NbTaC2 in R3m by PBE => volume per atom 14 Å3/atom
In2AlAs2Sb in P3m1, at 2 GPa by SCAN => volume per atom 27 Å3/atom